{"compound": "Pt3Al", "space_group": "P4/mbm, tetragonal", "system": "point defect Zn_Pt (site 2 of 3), site fraction 1/24", "method": "HSE", "substitution energy [eV]": -0.59}
{"compound": "RbFeGaF6", "space_group": "P312, trigonal", "system": "neutral point defect V_F, 27 atoms/cell", "method": "GGA-PBEsol", "remark": "doubtful", "theoretical widest band gap in the vicinity of the Fermi level [eV]": 0.829}
{"compound": "ordered Rb0.5K0.5C", "space_group": "Pnma, orthorhombic", "method": "GGA-PBEsol", "theoretical electronic band gap [eV]": 3.61}
{"compound": "Sc4Ga2Ge3O15", "space_group": "Cc", "method": "r²SCAN", "VRH shear modulus G [GPa]": 66.83, "polycrystalline Young's modulus (Hill) [GPa]": 175.7, "excess enthalpy over a mechanical mixture of C2/c Sc2GeO5 and C2/c Ga2GeO5 [meV/atom]": 16.25, "Voigt-Reuss-Hill Poisson ratio ν_VRH": 0.314, "vL (polycrystal) [km/s]": 7.464, "shear sound speed (polycrystalline) [km/s]": 3.883}
{"compound": "NpB6 (neptunium hexaboride)", "space_group": "P4/mmm, tetragonal", "system": "neutral point defect V_B (site 2 of 2), 28-atom supercell, B-rich conditions", "method": "GGA-PBEsol", "E_form [eV]": 1.45}
{"compound": "Ru2PtNiAl4", "space_group": "R-3m", "method": "HSE", "remark": "doubtful: it includes the strain energy of another functional's geometry", "ΔEf [eV per atom]": -0.97}
{"compound": "NiAl12", "space_group": "Im-3, cubic", "system": "neutral point defect V_Ni, 52-atom supercell, Ni-rich conditions", "method": "DFT-LDA", "remark": "doubtful: it includes the strain energy of another functional's geometry", "E_form [eV]": 1.78}
{"compound": "CsRbAg2ZrTe4", "space_group": "P2, monoclinic", "system": "neutral point defect Ag_Zr, 36 atoms/cell", "method": "r²SCAN", "average outward displacement of the defect's nearest neighbors [Å]": 0.025, "maximum host-atom displacement [Å]": 0.155}
{"compound": "V (vanadium)", "space_group": "Fd-3m, cubic", "system": "(0 0 1) facet, 8.0-Å-thick slab", "method": "PET-OMat-S (machine-learned potential)", "surface energy [J/m²]": 2.60, "experimental value": "V (bcc, Im-3m): mean surface energy 2.5 J/m²"}
{"compound": "SrRhO6I", "space_group": "P312", "system": "neutral F interstitial, 27-atom cell, from the pure elements", "method": "HSE", "remark": "doubtful: it includes the strain energy of another functional's geometry", "E_form [eV]": 0.51}
{"compound": "ZrSnS2Te2", "space_group": "P-3m1, trigonal", "system": "neutral point defect H_i, 24 atoms/cell", "method": "rev-vdW-DF2", "density of states N(E) averaged over approximately EF ± 0.4 eV [states/eV per atom]": 0.490}
{"compound": "Al7P2As3Sb2", "space_group": "R3m, rhombohedral", "system": "neutral point defect P_Sb (site 2 of 2), 56-atom cell, μi = μi(pure element)", "method": "DFT-LDA", "remark": "doubtful: it includes the strain energy of another functional's geometry", "E_form [eV]": -0.87}